Sc2PdAg (Fm-3m) was studied in RPA@PBEsol (remark: doubtful: it includes the strain energy of another functional's geometry), where its ΔE_f equals -0.59 eV atom⁻¹.

Within PBEsol, CaBiSbB2O7 (R3) is found to have a ΔE_f of -2.14 eV atom⁻¹.